Calculations on a Sr-for-Ca substitution in CaCo4La [F-43m, cubic] (1 in 4) with r²SCAN yield a near-Fermi-level density of states (DOS, window half-width ≈ 0.4 eV) of 0.971 states/eV per atom, a degree of spin polarisation around EF of -62.93 %, a total spin moment per cell of 18.04 μ_B and a max. atomic spin moment ms of 1.536 μ_B.
Calculations on neutral Ca on the Pt site (4-fold site) in Al4Ca2CuPt3 [P-4m2, tetragonal] (30-atom cell) with r2SCAN+SOC yield a near-Fermi-level density of states (DOS, window half-width ≈ 0.4 eV) of 0.459 states/eV per atom.
Calculations on a neutral Sn vacancy in SnTe [P-3m1] (36-atom cell) with optPBE-vdW yield a near-Fermi-level density of states (DOS, window half-width ≈ 0.4 eV) of 0.252 states/eV per atom.
With HSE, we obtain for a neutral vacancy on the Mn sublattice (site 2 of 2) in AsAuC2Mn4 [P-6m2, hexagonal] (32-atom cell) a near-Fermi-level density of states (DOS, window half-width ≈ 0.4 eV) of 0.346 states/eV per atom, a degree of spin polarisation around EF of -9.30 %, a total spin moment per cell of 44.6 μ_B and a max. atomic spin moment ms of 3.231 μ_B.